Simulation summary

Task: estimate the DFT (r2SCAN) result for CuZn2Ge [P63/mmc].
Answer: formation enthalpy 0.2 eV per atom

Q: What does DFT-LDA give for HgCdSeTe [#42] (remark: doubtful: it includes the strain energy of another functional's geometry)?
A: The formation enthalpy is -0.3 eV per atom.

Q: What does PET-OMat-S (machine-learned potential) give for hafnium titanium vanadium nitride (HfTi3V8N4) [#107]?
A: The formation enthalpy is -0.9 eV per atom.

Task: estimate the DFT (PBEsol) result for YLuAu2In4 [Amm2].
Answer: formation enthalpy -0.5 eV per atom

Task: estimate the PET-OMAD-S+D3(BJ) (machine-learned potential) result for Cu2I4BrCl [Pm].
Answer: formation enthalpy -0.5 eV per atom

Q: What does r²SCAN+D3(BJ) give for Bi2S2ICl [#156]?
A: The formation enthalpy is -0.7 eV per atom.

Q: What does hybrid DFT (HSE06) give for mercury magnesium telluride (Hg3Mg2Te5) [#166] (remark: doubtful: it includes the strain energy of another functional's geometry)?
A: The formation enthalpy is -0.4 eV per atom.

Task: estimate the PBE+U result for Eu3Fe4Ge4 [Immm].
Answer: formation enthalpy -0.2 eV per atom

Q: What does r²SCAN+rVV10 give for iridium zirconium telluride (IrZrTe4) [#10]?
A: The formation enthalpy is -0.6 eV per atom.

Task: estimate the mBEEF result for the Ba-Mg-Ag compound BaMg6Ag4 [#187] (remark: doubtful: it includes the strain energy of another functional's geometry).
Answer: formation enthalpy -0.3 eV per atom

Q: What does RPA@r²SCAN give for MgGeTeO6 [#149]?
A: The formation enthalpy is -1.9 eV per atom.

Task: estimate the RPA@r²SCAN result for Ti2V2CN3 [Cmmm].
Answer: formation enthalpy -1.3 eV per atom

Task: estimate the TPSS result for Sn3Ge7Pb2 [#8] (remark: doubtful: it includes the strain energy of another functional's geometry).
Answer: formation enthalpy 0.2 eV per atom

Q: What does RPA@PBEsol give for the Pd-Ni-Sn compound Pd2NiSn [#123] (remark: doubtful: it includes the strain energy of another functional's geometry)?
A: The formation enthalpy is -0.4 eV per atom.

Task: estimate the MACE-MPA-0 (machine-learned potential) result for Sr2SiO4 [I4/mmm].
Answer: formation enthalpy -2.9 eV per atom
As measured, Sr2SiO4 (phase not stated) has a formation enthalpy of -2304.5 kJ/mol (298 K).

Q: What does TM give for Ca2SiO4 [P21/m] (remark: doubtful: it includes the strain energy of another functional's geometry)?
A: The formation enthalpy is -3.1 eV per atom.
As measured, Ca2SiO4 (β, P21/c) has a formation enthalpy of -551.5 kcal/mol, or -3.416 eV/atom (298 K).

Task: estimate the DFT (PBEsol) result for Mo4Ag3 [Fmmm].
Answer: formation enthalpy 0.4 eV per atom

Task: estimate the SCAN result for TaWSi2C4 [#156] (remark: doubtful: it includes the strain energy of another functional's geometry).
Answer: formation enthalpy 0.1 eV per atom

Task: estimate the hybrid DFT (HSE06) result for LiCd2GaSe3S [#8] (Cm-type order, 50% pairs of dissimilar atoms).
Answer: formation enthalpy -0.9 eV per atom

Task: estimate the DFT (r2SCAN) result for the Fe-Co-Ni compound FeCo3Ni12 [#123] (remark: doubtful: it includes the strain energy of another functional's geometry).
Answer: formation enthalpy 0.0 eV per atom

Q: What does SCAN give for the W-Ir-Ru compound W2Ir3Ru3 [#164] (remark: doubtful: it includes the strain energy of another functional's geometry)?
A: The formation enthalpy is -0.3 eV per atom.

Task: estimate the MACE-MPA-0 (machine-learned potential) result for barium lanthanum yttrium carbide (Ba8LaYC10) [#75] (remark: doubtful: it relaxed to a cell whose proportions differ from the given one's by over 8%).
Answer: formation enthalpy 1.1 eV per atom

Q: What does hybrid DFT (HSE06) give for SrNiGa6 [P4/mmm] (remark: doubtful: it includes the strain energy of another functional's geometry)?
A: The formation enthalpy is -0.4 eV per atom.

Q: What does hybrid DFT (HSE06) give for lanthanum scandium oxide (La2ScO2) [#139]?
A: The formation enthalpy is -2.1 eV per atom.

Q: What does hybrid DFT (HSE06) give for SrMg5Sn2O [Cm]?
A: The formation enthalpy is -0.6 eV per atom.

Q: What does r²SCAN+rVV10 give for tantalum rhenium silicide (Ta3Re4Si) [#47] (remark: doubtful: it includes the strain energy of another functional's geometry)?
A: The formation enthalpy is -0.4 eV per atom.

Q: What does DFT-LDA give for sodium zinc bromide (Na2ZnBr4) [#65] (remark: doubtful: it includes the strain energy of another functional's geometry)?
A: The formation enthalpy is -1.5 eV per atom.

Task: estimate the MACE-MPA-0 (machine-learned potential) result for cobalt nitride (Co4N) [#221].
Answer: formation enthalpy 0.1 eV per atom

Task: estimate the rev-vdW-DF2 result for HfOI2 [#160].
Answer: formation enthalpy -2.0 eV per atom

Task: estimate the MS2 result for iron gallium silicide (Fe4Ga3Si) [#229] (remark: doubtful: it includes the strain energy of another functional's geometry).
Answer: formation enthalpy 0.0 eV per atom

Task: estimate the DFT-LDA result for Ti6Al2O [P-3m1].
Answer: formation enthalpy -1.0 eV per atom

Q: What does DFT (r2SCAN) give for TiSiC2 [P-4m2]?
A: The formation enthalpy is -0.2 eV per atom.